Computed values

## orthorhombic Mn<sub>2</sub>ScB<sub>6</sub> in No. 71
DFT (r2SCAN) results
energy of formation: -0.5 eV/atom

## hexagonal MoWSe<sub>4</sub> in No. 187, P-6m2 ordered phase, 50% dissimilar pairs
r2SCAN+D3(BJ) results
energy of formation: -0.7 eV/atom

## orthorhombic TiZrHf<sub>2</sub>N<sub>4</sub> in No. 47
PET-OMat-S (machine-learned potential) results
energy of formation: -1.8 eV/atom

## hexagonal GaHf<sub>3</sub>C<sub>2</sub> in No. 194
DFT (PBEsol) results
energy of formation: -0.9 eV/atom

## hexagonal copper(II) sulfide in No. 194
WC results
remark: doubtful: it includes the strain energy of another functional's geometry
energy of formation: -0.1 eV/atom
experiment: CuS (hexagonal, P63/mmc): formation enthalpy -53 kJ/mol

## rhombohedral CdNa<sub>4</sub>As<sub>2</sub> in No. 166
hybrid DFT (HSE06) results
energy of formation: -0.5 eV/atom

## rhombohedral Al<sub>3</sub>In<sub>2</sub>P<sub>5</sub> in No. 160
DFT (PBEsol) results
energy of formation: -0.4 eV/atom

## trigonal W<sub>3</sub>TaS<sub>7</sub>Te in No. 156
HSE06+D3(BJ) results
energy of formation: -0.9 eV/atom

## triclinic C<sub>14</sub>H<sub>14</sub>N<sub>4</sub>O<sub>4</sub> in No. 2
DFT-LDA results
remark: doubtful: it includes the strain energy of another functional's geometry
energy of formation: -0.3 eV/atom

## tetragonal ZrCu<sub>2</sub>BeS<sub>4</sub> in No. 121
DFT (r2SCAN) results
energy of formation: -1.0 eV/atom

## antimonselite (antimony selenide)
rev-vdW-DF2 results
energy of formation: -0.3 eV/atom
experiment: formation enthalpy -127 kJ/mol (orthorhombic)

## monoclinic C<sub>18</sub>H<sub>16</sub>O<sub>2</sub> in No. 14
SevenNet-l3i5+D3(BJ) (machine-learned potential) results
remark: doubtful: it relaxed to a cell whose proportions differ from the given one's by over 8%
energy of formation: -0.1 eV/atom

## hexagonal ZnCaOTe in No. 186
DFT (r2SCAN) results
energy of formation: -1.8 eV/atom

## monoclinic InSc<sub>2</sub>LuN<sub>4</sub> in No. 10
DFT (r2SCAN) results
energy of formation: -1.6 eV/atom

## rhombohedral silver indium selenide in No. 166
DFT (PBEsol) results
energy of formation: -0.3 eV/atom
experiment: AgInSe2 (I-42d): formation enthalpy -241.8 kJ/mol

## rhombohedral zinc metastannate in No. 155
AM05 results
remark: doubtful: it includes the strain energy of another functional's geometry
energy of formation: -1.5 eV/atom

## rhombohedral GaBAs<sub>2</sub> in No. 160
PET-OMat-S (machine-learned potential) results
energy of formation: 0.0 eV/atom

## orthorhombic Sc<sub>8</sub>AsP<sub>5</sub>Te<sub>2</sub> in No. 71
DFT (PBEsol) results
energy of formation: -1.4 eV/atom

## AuPd4 in Immm
hybrid DFT (HSE06) results
remark: doubtful: it relaxed to a cell whose proportions differ from the given one's by over 8%
energy of formation: 0.0 eV/atom

## trigonal SnV<sub>2</sub>O<sub>6</sub> in No. 162, ferromagnetically ordered
DFT-LDA results
remark: doubtful: it includes the strain energy of another functional's geometry
energy of formation: -2.5 eV/atom

## tetragonal carbon dioxide in No. 136, initial space group P42/mnm
RPA@r2SCAN results
energy of formation: -1.4 eV/atom

## orthorhombic TaNb<sub>2</sub>TiSi<sub>4</sub> in No. 25
BEEF-vdW results
remark: doubtful: it includes the strain energy of another functional's geometry
energy of formation: -0.3 eV/atom

## tetragonal Ga<sub>3</sub>Co<sub>4</sub>Nb in No. 139
mBEEF results
remark: doubtful: it includes the strain energy of another functional's geometry
energy of formation: -0.4 eV/atom

## hexagonal Ni<sub>3</sub>Mn<sub>2</sub>Y in No. 191
DFT (PBE) results
energy of formation: -0.2 eV/atom

## hexagonal manganese diboride in No. 191
optB88-vdW results
energy of formation: -0.3 eV/atom
experiment: formation enthalpy -94.14 kJ/mol (298 K)

## orthorhombic SnSi<sub>7</sub>C<sub>2</sub> in No. 44
PET-OMat-S (machine-learned potential) results
energy of formation: 0.3 eV/atom

## monoclinic TiMg<sub>8</sub>Si<sub>3</sub>S<sub>16</sub> in No. 6
DFT (PBEsol) results
energy of formation: -1.2 eV/atom

## Na3SbO4 in I-43m
DFT (PBEsol) results
energy of formation: -1.5 eV/atom
experiment: Na3SbO4 (phase not stated): formation enthalpy -352 kcal/mol (298 K)

## orthorhombic SnMgPb<sub>2</sub>S<sub>4</sub> in No. 25
DFT-LDA results
remark: doubtful: it includes the strain energy of another functional's geometry
energy of formation: -0.8 eV/atom

## monoclinic Pb<sub>2</sub>SnSTe<sub>2</sub> in No. 12
MS0 results
remark: doubtful: it includes the strain energy of another functional's geometry
energy of formation: -0.3 eV/atom

## tetragonal Pd<sub>5</sub>MnLi<sub>4</sub> in No. 123
SevenNet-l3i5 (machine-learned potential) results
remark: not the ground state
energy of formation: -0.4 eV/atom

## tetragonal CdBeGeO<sub>4</sub> in No. 82
RPA@r2SCAN results
energy of formation: -2.1 eV/atom